DFT results

Task: estimate the PET-OMat-S (machine-learned potential) result for CdIn2Zr5 [I4/mmm, no. 139].
Answer: lowest zone-center optical phonon frequency (negative if imaginary) 88.49 cm⁻¹

Task: estimate the PET-MAD-S 1.6 (machine-learned potential) result for YPo [P63/mmc].
Answer: lowest zone-center optical phonon frequency (negative if imaginary) 75.47 cm⁻¹

Q: What does PET-OMAD-S (machine-learned potential) give for Al5PAs4 [R-3m, no. 166]?
A: The lowest zone-center optical phonon frequency (negative if imaginary) is 67.20 cm⁻¹.

Task: estimate the HSE result for Mn2P [P63/mmc, no. 194].
Answer: lowest zone-center optical phonon frequency (negative if imaginary) 119.3 cm⁻¹